Simulation summary

1. CrB-type YGe in Cmcm, (110) surface, 3.9 Å film: r2SCAN+D3(BJ) work function 2.60 eV
2. Fe5WSi4, (110) film, about 8 Å thick (on the ordered crystal's own axes), with Os for the outermost Fe: HSE06 work function 4.96 eV
3. Pt2Ni5Ga2 in C2/m, (110) surface, 10.1 Å film: HSE06 work function 4.83 eV
4. Mg2In7 in P-31m, (0001) surface, 14.6 Å film: r2SCAN+SOC (remark: doubtful: the k-mesh, or the interpolation on it, may be too coarse) work function 4.18 eV
5. monoclinic Sc-Zn-Al compound Sc3Zn4Al2(010) surface in #12, 8.6 Å film: BEEF-vdW work function 4.33 eV
6. tetragonal UOS(100) surface in #129, 7.5 Å film: PBEsol (remark: doubtful) work function 3.90 eV
7. monoclinic gold copper germanide (Au8CuGe2) in #12, (010) face, 10.6 Å film: HISS work function 4.91 eV
8. orthorhombic V-Ru-Ga compound V2Ru2Ga(110) surface in #63, 5.9 Å film: PBEsol work function 3.98 eV
9. trigonal cerium aluminum germanide (CeAl2Ge2) in #164, (10-11) face, 9.7 Å film: BEEF-vdW work function 3.82 eV
10. InCrO2 in R-3m, (11-20) surface, 4.5 Å film: LDA work function 3.92 eV
11. NiCu5 in P-3m1, (11-20) surface, 7.5 Å film: r2SCAN+rVV10 work function 4.49 eV
12. trigonal La-Sc-Ni-Sn compound LaScNi2Sn2(10-10) surface in #164, 7.6 Å film: HSE03 work function 4.60 eV
13. TiNbVIr, (110) film, about 13 Å thick, with Ru for the outermost Ir: HSE06 work function 4.43 eV
14. TiIr2Ga in I4/mmm, (100) surface, 8.1 Å film: HSE06 work function 4.51 eV
15. monoclinic Sc6GeTe5(010) surface in #12, 6.1 Å film: r2SCAN work function 3.28 eV
16. VTe4 in P4/nbm, sheet, 2 layers: rVV10 work function 5.03 eV
17. tetragonal Sr-Zn-In-Sn compound SrZnIn2Sn(100) surface in #107, 4.7 Å film: r2SCAN work function 3.98 eV
18. Ag2In, (001) film, about 12 Å thick ({0001} on the underlying hexagonal axes), with Sn for the outermost In: HSE06 (remark: doubtful) work function 4.32 eV
19. trigonal scandium nickel silicide (Sc2Ni6Si) in #164, (0001) face, 10.6 Å film: HSE06 work function 4.35 eV
20. YbZnPb, (10-10) film, about 8 Å thick, with Li for the outermost Zn: TM work function 3.64 eV
21. SnAsTe3, freestanding sheet: HSE06 work function 5.00 eV
22. PtRu3GeSi3, (110)-cut slab, about 11 Å thick: r2SCAN work function 4.86 eV
23. Ni5As in C2/m, (110) surface, 12.2 Å film: HSE06 work function 4.94 eV
24. tetragonal calcium silver copper silicide (CaAgCuSi2) in #119, (100) face, 6.2 Å film: PBEsol work function 4.12 eV